Computed values

Crystal  Space group  Method  Remark  Result
MoIn$_{16}$Al$_{15}$Sb$_{31}$Te  Cm, No. 8  r2SCAN+rVV10  -  maximum on-site magnetic moment 2.55 Bohr magnetons; magnetization 0.00 T; energy gain of the FM state over the most stable alternative spin configuration -3 meV per magnetic atom
Li3Nb2V5Pd4  Pmma  DFT-r2SCAN  the magnetic order is undecided  maximum on-site magnetic moment 0.64 Bohr magnetons; magnetization 0.00 T; spin polarization ratio at the Fermi energy (absolute value) 0.00 %; energy gain of the FM state over the most stable alternative spin configuration -3 meV per magnetic atom